DFT results

PET-MAD-S 1.6 (machine-learned potential) run on Pb3ZnS4 (space group R-3m, no. 166) finished: lowest optical phonon at the zone centre (negative if imaginary) = 19.12 cm⁻¹
r2SCAN+D3(BJ) run on LiBi4Ta3O14 (space group C2/c, no. 15) finished: hole mass (harmonic mean over directions) = 1.266 m_e